Computed values

an isolated neutral Na–Te atom pair (collision treated classically, repulsive wall only, lowest state found, as a function of relative translational energy) was studied in scalar-relativistic CCSD(T) (remark: not checked against measurements), where its momentum-transfer cross section at 100 eV equals 3.65 Å², its momentum-transfer cross section at 300 eV equals 2.21 Å² and its momentum-transfer cross section at 1000 eV equals 1.10 Å².
an isolated neutral Mo–Tc atom pair (collision treated classically, repulsive wall only, lowest state found, as a function of relative translational energy) was studied in scalar-relativistic LDA (remark: not checked against measurements), where its momentum-transfer cross section at 100 eV equals 4.28 Å², its momentum-transfer cross section at 300 eV equals 2.94 Å², its momentum-transfer cross section at 1000 eV equals 1.74 Å² and its momentum-transfer cross section at 3000 eV equals 0.927 Å².